With G0W0@ωB97X-D3(BJ)//ωB97X-D3(BJ), we obtain for gaseous LuS (name: lutetium monosulfide) (remark: not checked against measurements) a binding energy of occupied level 7 (counted from the highest, with levels of like energy grouped) of 18.4 eV, a binding energy of occupied level 8 (counted from the highest, with levels of like energy grouped) of 36.3 eV and a binding energy of occupied level 9 (counted from the highest, with levels of like energy grouped) of 36.7 eV.
With PBEsol on rescaled r2SCAN geometries, we obtain for a free-standing (100) slab, 0.2 nm thick, of cubic Nb<sub>3</sub>Al (triniobium aluminide) (Pm-3n, cubic) (thickness 1 atomic layer(s), Al/Nb surfaces on both sides) (remark: this method missed its lab check on elements' work functions) a work function of 4.39 eV.